First-principles data

single Ag atom adsorbed on Ni(111)
functional: RPBE
d_min(adatom–Ni) at the lowest-energy adsorption site: 2.63 Å
adatom height at the lowest-energy site, relative to the outermost atom of the clean surface: 2.17 Å
Bader charge in the ground-state adsorption site: 0.05 e
absolute Hirshfeld spin moment of the adatom at its most stable site: 0.00 μ_B
hcp-hollow energy minus fcc-hollow energy: 0.011 eV

a single Co adatom on one layer of pseudomorphic Ni on Cu(100)
functional: DFT (PBEsol)
remark: the added element's arrangement is assumed
d_min(adatom–Ni) at the lowest-energy adsorption site: 2.24 Å
adatom height at the lowest-energy site, relative to the outermost atom of the clean surface: 1.23 Å
Bader charge in the ground-state adsorption site: 0.12 e
absolute Hirshfeld spin moment of the adatom at its most stable site: 2.12 μ_B